DFT results

| compound | space group | case | method | result |
|---|---|---|---|---|
| CrSCl | I4_1md, #109 | transition: Curie | PBE force theorem | Curie-Weiss temperature by the force theorem 273 K; magnon bandwidth by the force theorem 91 meV; spin-wave stiffness by the force theorem 66 meV Å² |
| CrBa2S2Br2 | I4/mmm, #139 | transition: Néel | PBE force theorem | Curie-Weiss temperature by the force theorem -447 K; magnon bandwidth by the force theorem 53 meV; magnon speed by the force theorem 27.0 km/s |
| La2MnPdO6 | R-3 | transition: Curie | PBE force theorem | Curie-Weiss temperature by the force theorem 564 K |